{"compound": "CdAlSbSe", "space_group": "R3m", "method": "r2SCAN meta-GGA", "remark": "without LO-TO splitting", "highest Γ-point phonon frequency [1/cm]": 341}
{"compound": "Cd₄SSeTe₂", "space_group": "P4̄2m", "system": "shear strain of +2.25% between the [001] and [100] directions", "method": "Stillinger-Weber (force field)", "remark": "without LO-TO splitting", "highest Γ-point phonon frequency [1/cm]": 340}
{"compound": "LaNi₂Al₃", "space_group": "P6/mmm", "method": "HSE06 hybrid DFT", "remark": "without LO-TO splitting", "highest Γ-point phonon frequency [1/cm]": 418}
{"compound": "Ta₅Rh", "space_group": "P4/mmm", "method": "r2SCAN meta-GGA", "remark": "without LO-TO splitting", "highest Γ-point phonon frequency [1/cm]": 189}